DFT results

Crystal, System, Functional, Remark, Minimum adsorbate–surface Mo–Si distance [angstrom], Shortest bond from adsorbate Mo to surface Mo [angstrom], Minimum adsorbate–surface Cl–Mo distance [angstrom], Largest Mo-Cl bond length inside the adsorbate [angstrom]
MoCl4 adsorbed on Si-terminated Mo3Si(110) precovered with 14.8 H per nm², 1.35 nm² cell, rev-vdW-DF2, an adsorbed state may be short-lived, 2.28, 3.05, 2.53, 2.44